compound  symmetry  system  functional  ε$_{s}$  experimental value
β-HGaO2  Pmn21  -  r²SCAN  12  -
rock-salt MgS  Fm-3m  +2.25% biaxial strain in the (111) plane, other dimensions held  PBEsol  17  unstrained MgS (rock salt, Fm-3m): static permittivity 11